Crystal & System & Functional & Remark & Bader charge of the reacting Sr at the TS [e] & Bader charge of the reacting O at the TS [e] & Bader charge of the reacting P at the TS [e] & Bader charge of the reacting F at the TS [e] \\
\hline
pristine tetragonal SrTiO3(001) with SrO termination & etch step PF3(g) → F (on 3 Sr and 1 Ti) + PF2 (on 1 O and 2 Sr) (PF3 breaking its P-F bond), surface unit cell of 1.21 nm² & r²SCAN+rVV10 & the saddle covers only a later part of the step; the saddle may be that of another motion & 1.66 & -1.56 & 2.34 & -0.85 \\